Calculations on Sc2In (space group P63/mmc, no. 194) with r²SCAN yield a shear modulus G of 42.3 GPa, a Young's modulus (Y) of 106 GPa, a Poisson's ratio of 0.25, a density of 4.92 g/cm³, a bulk modulus (K) of 70.6 GPa and a universal elastic anisotropy (A_U) of 0.26.
With r²SCAN, we obtain for LiSr2NH2 (space group Pnma, no. 62) an electron effective mass of 2.00 m_e.
With HSE06, we obtain for K2TlAl3F12 (space group R-3m, no. 166) a computed lowest direct bandgap of 6.84 eV, a computed E_gap with SO coupling of 6.41 eV and a computed minimum vertical band gap in the presence of SOC of 6.51 eV.
With r²SCAN, we obtain for Zr6PdIn2 (space group P-62m, no. 189) a maximum ρλ over the transport axes of 36.7 ×10⁻¹⁶ Ω m².
Calculations on SrTbAuTe3 (space group Cmcm) with r²SCAN+rVV10 yield a mean atomic volume of 30.1 A^3/atom.
Calculations on CuHgTeCl (space group Pbam) with r²SCAN+rVV10 yield a zz component of the Cu electric-field-gradient tensor in its principal axis system of 9.12 ×10²¹ V/m², an EFG asymmetry parameter η at the Cu site of 0.35, an abs(C_Q) for Cu of 48.5 MHz, a max. NQR freq. (Cu) of 24.8 MHz, a zz component of the Te electric-field-gradient tensor in its principal axis system of -33.5 ×10²¹ V/m² and an EFG asymmetry parameter η at the Te site of 0.07.
With r²SCAN+rVV10, we obtain for C10H10BrNO3S (space group P-1) a zz component of the N electric-field-gradient tensor in its principal axis system of -10.7 ×10²¹ V/m², an EFG asymmetry parameter η at the N site of 0.14, an abs(C_Q) for N of 5.29 MHz, a max. NQR freq. (N) of 4.15 MHz, a zz component of the S electric-field-gradient tensor in its principal axis system of 5.16 ×10²¹ V/m² and an EFG asymmetry parameter η at the S site of 0.11.
Calculations on FrSm2CuS4 (space group Cmcm, no. 63) with r²SCAN+rVV10 yield an effective electron mass in the a direction of 0.30 m_e, an electron mass parallel to the b-axis of 1.0 m_e and an electron mass parallel to the c-axis of 1.6 m_e.